Simulation summary

Ag at the Σ5 (310)[001] symmetric tilt grain boundary in fcc Cu, one solute atom per 0.81 nm² by GGA-PBEsol (remark: the same calculation in r2SCAN missed its lab check) -> ΔE_seg for the most stable segregation site, bulk Cu substitutional reference (negative = attractive) -0.77 eV